{"formula": "Nb2N", "sg": "P-31m", "case": "interstitial Cl, most stable site, Cl takes a site of N and pushes that atom out, Cl next to 6 Nb and 1 N, host N displaced off the lattice sites, Cl taken from HCl with release of H2", "xc": "r2SCAN meta-GGA", "remark": "not checked against measurements; the lowest interstitial has a host atom off its site, which may take a high barrier to reach; in the undisturbed crystal it would dissolve less, bind to vacancies more strongly and perhaps move faster", "solution energy (without zero-point energy) [eV]": 4.65, "solution energy (with zero-point energy) [eV]": 4.67}